DFT results

* Pt2CuAl2 [P3m1]: r²SCAN formation energy per atom -0.72 eV/atom
* Cs2Hg3Hf2S8 [P-1]: r²SCAN lowest zone-center optical phonon frequency (negative if imaginary) 15.78 cm^-1
* BaGa2H2 [P-3m1]: PBEsol (remark: doubtful) free-carrier plasma energy averaged over all directions 1.544 eV, in-plane Drude plasma frequency 1.625 eV, c-axis Drude plasma frequency 1.367 eV, ρ_0λ averaged over transport directions 121.8 10⁻¹⁶ Ω m², basal-plane resistivity scaling figure of merit (ρ_0λ) 112.0 10⁻¹⁶ Ω m², ρ_0 × λ (∥ c) 147.9 10⁻¹⁶ Ω m²
* V4WOs [Cmmm]: PBEsol theoretical energy gap 0.00 eV
* Ge9C [R3m], -0.8% axial strain in the [0001] direction: PET-OMAD-S (machine-learned potential) (remark: without LO-TO splitting) top zone-centre optical mode 616 cm^-1
* SnHfSi2O7 [C2]: optPBE-vdW formation energy per atom -2.88 eV/atom
* Cd3PbTe4 [Pmm2]: PET-MAD-S 1.6 (machine-learned potential) atomic volume 38.0 Å³ per atom
* HfNbMn2 [P4/mmm]: PBEsol formation energy per atom -0.17 eV/atom
* TaV3Mo4 [Pmmm]: r²SCAN average DOS within approximately ±0.2 eV of the Fermi level 0.729 states/eV per atom
* Mg3N2 [R-3c]: PET-OMat-S (machine-learned potential) lattice thermal conductivity at 300 K, averaged over x, y and z 11.54 W/mK, in-plane (⊥ c) lattice thermal conductivity at 300 K 11.13 W/mK, c-axis κ_lat at 300 K 12.37 W/mK, average lattice thermal conductivity of the isotopically pure crystal at 300 K 11.93 W/mK
* KInCl3 [R3], -1% biaxial strain in the (0001) plane: r²SCAN lowest zone-center optical phonon frequency (negative if imaginary) 51.31 cm^-1, average high-frequency dielectric constant 3.126, zero-frequency electronic refractive index (directional average) 1.768
* LaMnFeGe2 [I-4m2]: PET-OMat-S (machine-learned potential) lowest zone-center optical phonon frequency (negative if imaginary) 100.0 cm^-1
* AgCN [P6mm]: HSE06+D3 atomic volume 20.1 Å³ per atom
* NaMnSb [P4/nmm]: HSE06 (remark: not the ground state) formation energy per atom -0.41 eV/atom
* Cs2GeF2Cl4 [I4/mmm], at p = 2 GPa: PET-MAD-S 1.6+D3(BJ) (machine-learned potential) atomic volume 24.6 Å³ per atom
* Sc2InO [R-3m]: SevenNet-0 (machine-learned potential) (remark: doubtful: it relaxed to a cell whose proportions differ from the given one's by over 8%) elastic stiffness constant C44 39.69 GPa, Hill-averaged Poisson ratio 0.384, polycrystalline longitudinal elastic wave velocity v_l 5.103 km/s, speed of sound (shear waves, polycrystal) 2.218 km/s, Debye temperature from elastic constants 291.6 K